DFT results

An interstitial Ag atom in monoclinic hafnia (charge +2, spin 1/2, about Ci symmetry, nucleus: O with 1 Ag at 2.07 Å and 3 Hf at 2.17 to 2.20 Å, 2.07 Å from the atom with the most spin, mean of 2 alike) was studied in r2SCAN on HSE06 geometries (remark: in a test radical the isotropic part was over 25% off the all-electron value), where its isotropic ¹⁷O hyperfine coupling a equals -44.7 MHz and its axial ¹⁷O hyperfine coupling b (A∥ = a + 2b) equals -25.2 MHz.